DFT results

Na<sub>4</sub>Mn<sub>2</sub>(P<sub>2</sub>O<sub>7</sub>)F<sub>6</sub> (P2/c) was studied in r²SCAN+U, where its Mn 3d orbital occupancy per atom equals 4.8, its occupied Mn 3d band centre relative to the VBM equals -3.81 eV, its P 3p orbital occupancy per atom equals 1.1, its occupied P 3p band centre relative to the VBM equals -5.94 eV, its O 2p orbital occupancy per atom equals 5.1 and its occupied O 2p band centre relative to the VBM equals -3.61 eV.